Task: estimate the transition-state theory on r2SCAN+rVV10 result for the reaction MoF6 → MoF4* + F* + F* on clean (110) surface of molybdenum (1.12 nm² cell, gas at 10 Pa) (remark: this method missed its lab check on sticking probabilities; an upper limit; no saddle was found).
Answer: base-10 logarithm of the reactive sticking coefficient, 250 °C 0.0

Task: estimate the HSE06 on r2SCAN+rVV10 geometries result for layered hexagonal GaN co-doped with 16.7 cat% Mg and 8.33 cat% Nb, held flat (stress-free, one quasi-random Ga36Mg8Nb4N48 cell) (remark: not checked against measurements).
Answer: total energy difference with respect to the wurtzite phase 324.1 meV per formula unit

Task: estimate the PBEsol + Landauer transport result for O at the Σ5 (210)[001] symmetric tilt grain boundary in fcc Cu (interstitial, 1.17 solute atoms per nm²) (remark: the same calculation in r2SCAN missed its lab check on pure metals' clean boundaries).
Answer: increase in resistance-area product over the clean boundary 0.126 fΩ m², area-specific resistance 0.265 fΩ m², mean electron reflection probability 23.5 % and areal Landauer conductance 0.8867 ×10¹⁵ S/m²

Q: What does r2SCAN-D4//ωB97X-D3(BJ) give for the gas-phase dissociative electron attachment e⁻ + MoF3Cl → MoF3 + Cl⁻ (remark: not checked against measurements)?
A: The minimum energy thermochemically required for the reaction at 0 K is -0.05 eV.

Task: estimate the LAK on r2SCAN geometries result for a Zn atom (bonded to 4 O; 2.50 Å from the defect) at an O vacancy holding two H (charge +2; as one H on metal and a hydroxyl; the missing O was bonded to 2 Ga and 1 Zn; nearest metals Ga at 1.7 Å, Ga at 1.9 Å, In at 4.0 Å, Ga at 4.0 Å and Zn at 4.2 Å) in low-density non-crystalline InGaZnO4 (mass density 5.24 g/cm³) (remark: such values missed their lab check; a learned potential made the glass).
Answer: ⁶⁷Zn quadrupolar coupling constant C_Q 15.6 MHz

Q: What does r2SCAN on r2SCAN+rVV10 geometries give for intact adsorbed SiMe3(NEt2) on pristine ruthenium (0001) substrate (coverage 0.99 per nm²)?
A: The electron work function (EWF) with adsorbate is 3.39 eV.

Task: estimate the hybrid DFT (HSE06) result for As_Ga in alpha-gallium nitride (charge +1, spin 1/2, about C3v symmetry, nucleus: Ga with 4 N at 1.93 to 1.99 Å, 5.17 Å from the atom with the most spin, mean of 3 alike) (remark: this charge is never the stable one; the isotropic part lacks core polarization).
Answer: smallest-magnitude principal value of the ⁶⁹Ga hyperfine tensor 26.2 MHz, ⁶⁹Ga principal hyperfine coupling constant (second largest in magnitude) 26.2 MHz and principal value of A(⁶⁹Ga) with the greatest magnitude 37.0 MHz

Q: What does DFT-PBEsol give for an ordered substitutional alloy with Te occupying 1/16 of the Si sites in silicon (Fd-3m, no. 227) (neutral Si15Te cell of symmetry F-43m)?
A: The mean a-axis lattice parameter in terms of the host cell is 5.493 Å.

Q: What does r2SCAN+rVV10 give for wz-AlN with a cation-site Lu concentration of 25% (stress-free, one quasi-random Al36Lu12N48 cell) (remark: the same calculation in HSE06 missed its lab check)?
A: The calculated Eg (counting any defect levels) is 3.8 eV.

Q: What does DD-PBE0 give for O-vacancy defect in an a-Ga-Zn-O film composition of Ga:Zn = 1:1 (atomic) (162-atom sample no. 8, Fermi level at the conduction band minimum, against ½O2) (remark: a learned potential made the glass; not checked against measurements)?
A: The E_form (q = +2, most stable site) is 3.76 eV and the E_form (q = 0, most stable site) is 3.07 eV.

Q: What does hybrid DFT (HSE06) give for Se on N's site in beta-Si3N4 (P63/m) (on the N site with 3 Si neighbours at a mean 1.73 Å, net spin 1 μB at charge +2 and 0 μB at charge +1, in a metastable form at charge +1) (remark: such values missed their lab check)?
A: The relaxation energy in charge state +2, from the equilibrium geometry of charge state +1 is 0.70 eV, the mean number of phonons emitted (Huang–Rhys factor) on relaxing in charge state +2 from the charge +1 geometry is 11, the effective phonon energy ħΩ in charge state +2, along the +2/+1 configuration coordinate is 55 meV, the relaxation energy in charge state +1, from the equilibrium geometry of charge state +2 is 0.83 eV, the mean number of phonons emitted (Huang–Rhys factor) on relaxing in charge state +1 from the charge +2 geometry is 12 and the effective phonon energy ħΩ in charge state +1, along the +2/+1 configuration coordinate is 59 meV.

Q: What does HSE06 on r2SCAN+rVV10 geometries give for Hf0.5Zr0.5O2 (monoclinic, P21/c) (clamped to the polar phase's (111) plane at -1% biaxial strain, in its own lowest orientation, one quasi-random Hf16Zr16O64 cell) (remark: not checked against measurements; the monoclinic phase is strongly distorted)?
A: The top of the occupied states relative to that of the polar orthorhombic Pca2_1 film, anion-aligned is -0.18 eV and the ΔE_CBM vs polar Pca21 film (anion alignment) is 0.05 eV.